First-principles data

Within r²SCAN on HSE06 geometries, the (Ca_{Al} + Ge_{Al}) complex in AlN (aluminum nitride) (charge -1, spin 1/2, about C1 symmetry, nucleus: Al with 4 N at 1.83 to 1.90 Å, 3.27 Å from the atom with the most spin) (remark: this charge is never the stable one) is found to have a ²⁷Al quadrupolar coupling constant of -4.07 MHz and a spin density integrated over the atom's Voronoi cell of 0.016 electrons.